{"compound": "a-SiO2 with a low mass density", "system": "one NH3 molecule, at one cell's bottleneck, centred 2.79 Å from the nearest atom of the undisturbed glass, closest contact H to O 2.28 Å", "method": "PBE0-D3(BJ) on r2SCAN+rVV10 geometries", "remark": "not checked against measurements; the glass is a bond-switching model; what the saddle joins is unconfirmed; the top is approximate, as no saddle converged", "permeation activation energy E_P (maximum along the most favorable pathway through the glass, measured from the free gas) [eV]": -0.20, "energy barrier for diffusion along the easiest path through the glass (highest point minus lowest-energy site) [eV]": 0.78}